First-principles data

GdAl3C3 in P63/mmc, neutral C-on-Al antisite (4-fold site), 42-atom cell
functional: DFT-PBEsol
average outward relaxation of the first-neighbor shell around the defect: -0.349 Å
max. displacement of host atoms: 0.394 Å

YSc2N3 (yttrium scandium nitride) in P21/m, monoclinic, neutral nitrogen vacancy (VN) (next to 5 Sc and 1 Y), supercell of 24 atoms
functional: DFT-r2SCAN
average outward relaxation of the first-neighbor shell around the defect: 0.076 Å
max. displacement of host atoms: 0.092 Å

Mo5CuAl2 intermetallic in P-4m2, tetragonal, neutral copper vacancy (VCu), supercell of 32 atoms
functional: DFT-r2SCAN
average outward relaxation of the first-neighbor shell around the defect: -0.013 Å
max. displacement of host atoms: 0.140 Å

Zn7MgS5Se3 in Cm, monoclinic, neutral selenium vacancy (VSe) (site 3 of 3), supercell of 32 atoms
functional: DFT-r2SCAN
average outward relaxation of the first-neighbor shell around the defect: -0.264 Å
max. displacement of host atoms: 0.696 Å